| crystal | space group | functional | result |
|---|---|---|---|
| KSbO2 | #15 | HSE06 hybrid DFT | average volume per atom 19.6 Å3/atom |
| Pb2SnSTe2 | #164 | GW (G0W0 from PBEsol) | calculated direct gap Eg,dir 0.623 eV |
| HfZrSiGeO8 | #119 | DFT (PBEsol) | Voigt–Reuss–Hill shear modulus 94.76 GPa; VRH-averaged elastic modulus E 248.0 GPa; stiffness matrix element C11 385.3 GPa; stiffness matrix element C12 76.32 GPa; stiffness matrix element C13 146.7 GPa; stiffness matrix element C33 459.4 GPa |
| NiPt2Cu | #47 | HSE06 hybrid DFT | calculated Eg 0.00 eV |